Calculated properties

| Compound | Case | Theory | Remark | Core-level F 1s binding energy (from the vacuum level of the adsorbate-free surface, calibrated to one measured line) [eV] |
|---|---|---|---|---|
| fluorinated monoclinic HfO2(-111), with 18.3 F per nm² | F atom (bonded to Mo; F-Mo 1.82 Å; one of 4 alike) of intact adsorbed MoF6, coverage 0.76 per nm² | r²SCAN ΔSCF on r²SCAN+rVV10 geometries | its lab check passed, but had no case like this; the surface is metastable, as it has a lower form; a bond of the surface opens; less sure, as electrons probably drifted into a level that the hole pulls down | 693.10 |